Calculated properties

With r²SCAN+rVV10, we obtain for the reaction C6H11O* + H2O → C6H12O + OH* at a full inhibitor layer of 3-hexyne (bound by hexyne + H* → C6H11*; 2.8 per nm²) on Cu2O(100) with 5.6 bridging OH per nm² (a model of copper's native oxide) (1.43 nm² cell) (remark: the reference surface relaxed to a lower form) a length of the new O-Cu bond in the product of 1.85 Å.